{"compound": "Hf2S10SnV2", "space_group": "P-3m1", "method": "PBEsol", "remark": "doubtful: it includes the strain energy of another functional's geometry", "formation energy per atom [eV atom⁻¹]": -1.07}
{"compound": "Ni3AgSn3", "space_group": "Cm", "system": "on the lattice of Ni3CuSn3", "method": "HSE12s", "calculated Eg [eV]": 0.00}
{"compound": "Hf3N6Ta2Ti", "space_group": "P3m1", "method": "SOGGA", "volume [Å^3/atom]": 10.6}
{"compound": "RhSbS", "space_group": "Pmn21", "system": "+0.75% uniaxial strain along [100]", "method": "r²SCAN", "a [Å]": 3.845, "lattice parameter b [Å]": 4.963, "cell length c [Å]": 6.071, "mass density [g/cm3]": 7.360, "mean NN distance [Å]": 2.459, "minimum first-shell coordination distance d_min of Sb [Å]": 2.520, "experiment": "unstrained RhSbS (pyrite type, P213): density = 7.79 g/cm³ (298 K, ordered, X-ray density)"}
{"compound": "As2Te3", "space_group": "R-3c", "system": "in the unit cell of Sb2Te3", "method": "HSE06", "calculated Eg [eV]": 0.75, "experiment": "unstrained As2Te3 (C2/m): band gap = 1.0 eV (298 K)"}
{"compound": "HfGa12", "space_group": "Fm-3m", "method": "PBEsol", "589 nm reflectivity [%]": 67.38, "index of refraction at 589 nm": 3.192, "k at 589 nm": 4.644, "index of refraction at 193 nm": 0.426, "k at 193 nm": 2.068}
{"compound": "Al3AsGa5Sb7", "space_group": "Pmm2", "method": "r²SCAN", "me* [m₀]": 0.13}
{"compound": "Al4Rh5Tl", "space_group": "P4/mmm", "method": "HSE12s", "density of electronic states g(E) within roughly 0.2 eV on either side of the Fermi level [states/eV per atom]": 0.220}
{"compound": "AgAuBr5", "space_group": "C2/m", "system": "(100)-plane biaxial strain: +1.6%", "method": "vdW-DF-cx", "density of electronic states g(E) within roughly 0.2 eV on either side of the Fermi level [states/eV per atom]": 0.544}
{"compound": "SiGe10C3", "space_group": "Imm2", "method": "PET-MAD-S 1.6 (machine-learned potential)", "formation energy per atom [eV atom⁻¹]": 0.61}
{"compound": "BaCa3S4", "space_group": "P4/mmm", "system": "on the lattice of BaSr3S4", "method": "SevenNet-l3i5 (machine-learned potential)", "bulk modulus K [GPa]": 30}
{"compound": "Cd2Mg3O8Zn3", "space_group": "Cm", "system": "pressure: 6 GPa", "method": "WC", "reciprocal of the direction-averaged inverse hole effective mass [m₀]": 0.834}
{"compound": "ordered SnS1.75Te0.25", "space_group": "P3m1", "system": "in the unit cell of W4S7Te", "method": "rVV10", "remark": "doubtful: the cells may differ in a second way, such as a distortion that only some of them made, so their differences needn't come from the stated change", "density of electronic states g(E) within roughly 0.4 eV on either side of the Fermi level [states/eV per atom]": 0.404}
{"compound": "AuNi6Pt", "space_group": "P4/mmm", "method": "PBEsol+DMFT", "calculated Eg [eV]": 0.00}
{"compound": "S2TeZr", "space_group": "Pm", "system": "(001)-plane biaxial strain: +1%", "method": "r2SCAN+D3(BJ)", "first-shell S bond distance (max.) [Å]": 3.176, "(001) out-of-plane strain [%]": -0.750}
{"compound": "Al3Pt5", "space_group": "Pbam", "method": "r²SCAN", "volume [Å^3/atom]": 14.5}
{"compound": "B4InNP4", "space_group": "R3m", "method": "LDA", "remark": "doubtful: it includes the strain energy of another functional's geometry", "formation energy per atom [eV atom⁻¹]": -0.21}
{"compound": "TaRhCoZn", "space_group": "F-43m", "system": "+2.4% biaxial strain in the (110) plane", "method": "PBEsol", "density of electronic states g(E) within roughly 0.2 eV on either side of the Fermi level [states/eV per atom]": 0.764, "average band velocity magnitude at EF [10⁵ m/s]": 2.620, "DOS spin polarization near EF [%]": 14.89, "largest single-site spin moment (m_max) [Bohr magnetons]": 0.408, "magnetocrystalline anisotropy energy (MAE, easy axis positive) [meV/atom]": -0.023, "volumetric magnetocrystalline anisotropy Kmc (positive for easy axis, negative for easy plane) [MJ/m³]": -0.267}
{"compound": "In4Ni", "space_group": "Im-3m", "method": "MS-B86bl", "formation energy per atom [eV atom⁻¹]": -0.03}
{"compound": "CrPd6In", "space_group": "P4/mmm", "system": "+1% uniaxial strain along [100]", "method": "PBEsol", "net magnetic moment μ [μB/atom]": 0.00}
{"compound": "Ag3Hf3Hg2MgTi3", "space_group": "Cmm2", "system": "ε_[010] = +1%, uniaxial", "method": "PBEsol", "density of electronic states g(E) within roughly 0.4 eV on either side of the Fermi level [states/eV per atom]": 0.630, "strain-induced change in total energy [meV/atom]": 0.303, "uniaxial stress (tension positive) [GPa]": 0.730}
{"compound": "FeSc3Sn", "space_group": "Pm-3m", "method": "PET-OMat-S (machine-learned potential)", "volume [Å^3/atom]": 22.0}
{"compound": "MoWZr2S8", "space_group": "P3m1", "method": "r2SCAN+D3(BJ)", "mass density [g/cm3]": 4.957, "mean NN distance [Å]": 2.487, "a [Å]": 3.357, "cell length c [Å]": 24.67, "mean bond length between the Mo site and its 6 nearest neighbours [Å]": 2.450}
{"compound": "MnFe3PtNi", "space_group": "Pmm2", "system": "at 7.5 GPa", "method": "SOGGA", "remark": "doubtful", "net magnetic moment μ [μB/atom]": 0.93}
{"compound": "AlB2-type B2Cr", "system": "(0001)-plane biaxial strain: +1.5%", "method": "PBEsol+DMFT", "largest long-lived d-shell local moment in the paramagnetic state [Bohr magnetons]": 0.710, "instantaneous d-shell moment (maximum over sites) [Bohr magnetons]": 2.000, "quasiparticle mass enhancement": 1.724}
{"compound": "InNi4", "space_group": "Imma", "method": "r2SCAN+rVV10", "density of electronic states g(E) within roughly 0.2 eV on either side of the Fermi level [states/eV per atom]": 0.760, "DOS spin polarization near EF [%]": -42.82, "largest single-site spin moment (m_max) [Bohr magnetons]": 0.510}
{"compound": "BeCd6S3Te4", "space_group": "R3m", "method": "PET-MAD-S 1.6 (machine-learned potential)", "volume [Å^3/atom]": 28.9}
{"compound": "1T-CCl2Lu2", "method": "MACE-MPA-0+D3(BJ) (machine-learned potential)", "GH [GPa]": 19.31, "VRH Young's modulus [GPa]": 49.29, "second-order elastic constant C11 [GPa]": 136.5, "second-order elastic constant C12 [GPa]": 38.96, "second-order elastic constant C13 [GPa]": 3.38, "second-order elastic constant C33 [GPa]": 39.28}
{"compound": "Fe2NiPd3", "space_group": "C2/m", "method": "optB88-vdW", "net magnetic moment μ [μB/atom]": 1.25}
{"compound": "Mg2O4SnZn", "space_group": "P2/m", "method": "r²SCAN", "formation energy per atom [eV atom⁻¹]": -1.92}
{"compound": "TiNi4Zn2Ge", "space_group": "P4/mmm", "method": "HSE06", "formation energy per atom [eV atom⁻¹]": -0.31}
{"compound": "delafossite CuInO2", "space_group": "R-3m", "system": "sheared by +1.12% between the [0001] and [11-20] axes", "method": "r²SCAN", "me* [m₀]": 0.51}